WMoSe2Te2 [P3m1], +3% biaxial strain in the (0001) plane, other dimensions held; rev-vdW-DF2; mean distance to the nearest neighbour 2.636 Å; shortest distance from Se to its first shell of neighbours 2.582 Å; longest distance from Se to its first shell of neighbours 2.586 Å
Al3As2Sb [P3m1], on the lattice of Ga3As2Sb; DFT (r2SCAN); mean distance to the nearest neighbour 2.491 Å; mean distance from the Al site to its 4 nearest neighbours 2.527 Å
WMoS2Se2, sheet, +1.6% biaxial strain in its plane; DFT-PBEsol; mean distance to the nearest neighbour 2.442 Å; height between the outermost atoms 3.328 Å; shortest distance from S to its first shell of neighbours 2.394 Å; longest distance from S to its first shell of neighbours 2.411 Å
LiScO2 [P41212], on the lattice of LiAlO2; DFT-PBEsol; mean distance to the nearest neighbour 1.813 Å; mean distance from the Sc site to its 4 nearest neighbours 1.923 Å
SrFe2TiO6 [R32], on the lattice of SrAl2TiO6; DFT-PBEsol; mean distance to the nearest neighbour 1.908 Å; mean distance from the Fe site to its 6 nearest neighbours 1.921 Å
SrZrTe6, sheet, +2.4% biaxial strain in its plane; DFT-PBEsol; mean distance to the nearest neighbour 3.094 Å; height between the outermost atoms 9.015 Å; shortest distance from Zr to its first shell of neighbours 2.933 Å; longest distance from Zr to its first shell of neighbours 3.239 Å
TiWAl2 [Pmmm], +4.5% shear strain between [001] and [010]; DFT (r2SCAN); mean distance to the nearest neighbour 2.708 Å; shortest distance from Ti to its first shell of neighbours 2.731 Å; longest distance from Ti to its first shell of neighbours 2.893 Å
InGa7Se4S4 [Cm], +2% uniaxial strain along [010], other dimensions held; PBE+D3(BJ); mean distance to the nearest neighbour 2.415 Å; shortest distance from Se to its first shell of neighbours 2.447 Å; longest distance from Se to its first shell of neighbours 2.617 Å